First-principles data

Q: What does DFT (PBEsol) give for the Rh-Sn compound Rh5Sn in R32?
A: The DOS near EF (about ±0.2 eV) is 1.587 states/eV per atom, the G_VRH is 80.05 GPa, the E_VRH is 217.0 GPa, the elastic stiffness constant C11 is 378.3 GPa, the elastic stiffness constant C12 is 189.2 GPa and the elastic stiffness constant C13 is 177.5 GPa.

Q: What does AM05 give for the Re-Fe-Ni compound ReFe2Ni in P4/mmm (at 2.5 GPa) (remark: doubtful: it relaxed to a cell whose proportions differ from the given one's by over 8%)?
A: The DOS near EF (about ±0.2 eV) is 1.042 states/eV per atom, the average Fermi velocity is 2.540 10⁵ m/s, the spin polarisation of the electronic states near the Fermi level is 13.61 % and the largest atomic spin magnetic moment is 0.545 μB.

Q: What does AM05 give for the vanadium ruthenium cobalt silicide VRuCoSi3 in R3m (+1% biaxial strain in the (0001) plane)?
A: The DOS near EF (about ±0.2 eV) is 0.755 states/eV per atom.

Task: estimate the optB88-vdW result for InSi5 in P4/mmm (on the lattice of InAl5).
Answer: DOS near EF (about ±0.2 eV) 0.485 states/eV per atom